transition-state theory on r²SCAN+rVV10 run on clean molybdenum (110) surface, reaction MoO2Cl2 → MoOCl2* + O* at a full inhibitor layer of hexanethiol (bound by HexSH → C6H13S* + ½ H2; 5.9 per nm²), less one molecule per cell,, 1.54 nm² supercell, gas pressure 10 Pa (remark: not checked against measurements; from a constrained structure, not a true saddle; the adsorbed precursor is ionized, so this holds only at about one per cell; the inhibitors move aside, over an unknown barrier; the reference layer relaxed to a lower form; the top may be a constrained point on the way into the layer; with estimated vibrations) finished: Arrhenius activation energy of the reaction from the adsorbed state (400 °C) = 0.56 eV, log10 of the prefactor of the reaction from the adsorbed state in s⁻¹ (400 °C) = 12.2, log10 of the rate constant of the reaction from the adsorbed state in s⁻¹ (400 °C) = 8.0
transition-state theory on HSE06-D3(BJ)//r²SCAN+rVV10 run on Si(100)-(2×1), with one H on each dimer atom, carrying the product of Ru(chd)(CO)3 → Ru(chd)(CO)2* + CO, reaction RuH(chd)(CO)2* + H2 → RuH(chd)(CO)(H2)* + CO, 1.18 nm² supercell, gas pressure 10 Pa (remark: not checked against measurements; an unconfirmed saddle; other bonds change too; the saddle may be that of another motion; with estimated vibrations) finished: Arrhenius activation energy of the reaction from the adsorbed state (250 °C) = 1.76 eV, log10 of the rate constant of the reaction from the adsorbed state in s⁻¹ (250 °C) = -7.1, log10 of the reverse rate constant in s⁻¹ (250 °C) = 9.5, log10 of the reaction probability per collision (250 °C) = -19.6
transition-state theory on optB88-vdW//r²SCAN+rVV10 run on H/O/TiN(111) with a full O layer on the next-layer N sites and an H:O ratio of 1:3, H sitting on O, reaction Ru(cymene)(chd) → Ru(cymene)* + chd (with further changes of bonds; Ru(cymene)(chd) = (1,3-cyclohexadiene)(p-cymene)ruthenium), 0.93 nm² supercell, gas pressure 10 Pa (remark: r2SCAN+rVV10 missed its lab check on sticking probabilities; crowded by its periodic images; other bonds change too; with estimated vibrations) finished: Arrhenius activation energy of the reaction from the adsorbed state (250 °C) = 1.79 eV, log10 of the rate constant of the reaction from the adsorbed state in s⁻¹ (250 °C) = -3.2, log10 of the reverse rate constant in s⁻¹ (250 °C) = 6.6, log10 of the reaction probability per collision (250 °C) = -8.3
transition-state theory on r²SCAN+rVV10 run on clean tungsten (110) surface, reaction [C7H17NO2Si]H* + Hf(NMe2)4 → [C7H17NO2Si]Hf(NMe2)3* + HNMe2 (Hf(NMe2)4 = tetrakis(dimethylamido)hafnium) at a full inhibitor layer of (3-aminopropyl)triethoxysilane (bound by APTES → SiC7H18NO2* + C2H5O*; 1.3 per nm²), 1.48 nm² supercell, gas pressure 10 Pa (remark: not checked against measurements; the reference layer relaxed to a lower form; with estimated vibrations) finished: Arrhenius activation energy of the reaction from the adsorbed state (250 °C) = 0.67 eV, log10 of the prefactor of the reaction from the adsorbed state in s⁻¹ (250 °C) = 8.5, log10 of the rate constant of the reaction from the adsorbed state in s⁻¹ (250 °C) = 2.1, log10 of the reverse rate constant in s⁻¹ (250 °C) = 7.7, Arrhenius activation energy of desorption of the gaseous product (250 °C) = 0.75 eV, log10 of the prefactor of desorption of the gaseous product in s⁻¹ (250 °C) = 18.2
transition-state theory on rev-vdW-DF2//r²SCAN+rVV10 run on amorphous HfO₂ film surface with an areal OH density of 6.7/nm², reaction O-H* + HfCl4 → O-HfCl3* + HCl at a full inhibitor layer of imidazole (bound by imidazole + OH* → C3H3N2* + H2O; 3.3 per nm²), 1.19 nm² supercell, gas pressure 10 Pa (remark: not checked against measurements; an unconfirmed saddle; one patch of a glass that a learned potential made; with estimated vibrations) finished: Arrhenius activation energy of the reaction from the adsorbed state (250 °C) = 1.27 eV, log10 of the rate constant of the reaction from the adsorbed state in s⁻¹ (250 °C) = 0.9, log10 of the reverse rate constant in s⁻¹ (250 °C) = 9.0, log10 of the reaction probability per collision (250 °C) = -0.1
transition-state theory on r²SCAN+rVV10 run on clean copper (111) surface, reaction SiH2(NEt2)2 → C8H21N2Si* + H* (by C-H scission; SiH2(NEt2)2 = bis(diethylamino)silane) at a full inhibitor layer of butanethiol (bound by BuSH → C4H9S* + ½ H2; 6.1 per nm²), 1.48 nm² supercell, gas pressure 10 Pa (remark: not checked against measurements; a surface atom is drawn up, over an unknown barrier; from a constrained structure, not a true saddle; with estimated vibrations) finished: Arrhenius activation energy of the reaction from the adsorbed state (250 °C) = 3.36 eV, log10 of the prefactor of the reaction from the adsorbed state in s⁻¹ (250 °C) = 12.2, log10 of the rate constant of the reaction from the adsorbed state in s⁻¹ (250 °C) = -20.1, log10 of the reaction probability per collision (250 °C) = -35.6
transition-state theory on optB88-vdW//r²SCAN+rVV10 run on amorphous SiO2 with 4.1 OH per nm², reaction [C8H17O3P]H* + HfCl4 → [C8H17O3P]HfCl3* + HCl at a full inhibitor layer of octylphosphonic acid (bound by OctPO3H2 + OH* → PC8H18O3* + H2O; 4.1 per nm²), less one molecule per cell,, 1.45 nm² cell, gas at 10 Pa (remark: not checked against measurements; a higher saddle may lie on the way; from a constrained structure, not a true saddle; one patch of a glass that a learned potential made; the products lie above the transition state; the reference layer relaxed to a lower form; the slab has a lower form; with estimated vibrations) finished: Arrhenius activation energy of the reaction from the adsorbed state (250 °C) = 0.34 eV, log10 of the rate constant of the reaction from the adsorbed state in s⁻¹ (250 °C) = 9.0, log10 of the reaction probability per collision (250 °C) = -1.3
transition-state theory on optB88-vdW//r²SCAN+rVV10 run on Cu2O(100) with 5.6 bridging OH per nm² (a model of copper's native oxide), carrying the product of O-H* + CoCp2 → O-Co(C5H5)* + CpH, reaction Co(C5H5)* + H2 → CoH(C5H5)* + H* (with that H on an atom that held the fragment), 1.43 nm² supercell, gas pressure 10 Pa (remark: not checked against measurements; a bond of the adsorbed molecule is much longer than in the gas; a spin crossing wasn't calculated; the precursor's own reaction is doubtful) finished: Arrhenius activation energy of the reaction from the adsorbed state (250 °C) = 0.68 eV, log10 of the rate constant of the reaction from the adsorbed state in s⁻¹ (250 °C) = 6.4, log10 of the forward rate per site in s⁻¹, ignoring the reverse reaction (250 °C) = -2.7